At the TASK level, nitrogen on the oxygen site (site 1 of 3) in MgO (magnesium oxide) in Ibam (site fraction 1/24) shows a M_tot per cell of 0.990 Bohr magnetons and a largest local spin magnetic moment μ_spin of 0.577 Bohr magnetons.
According to r²SCAN, Cd substituting for In in H2InAsO5 in P-1 (1 in 4) has a M_tot per cell of 1 Bohr magnetons and a largest local spin magnetic moment μ_spin of 0.449 Bohr magnetons.